DFT results

PBEsol gives HfIrAl2 (Cmcm) an energy of formation of -0.75 eV/atom.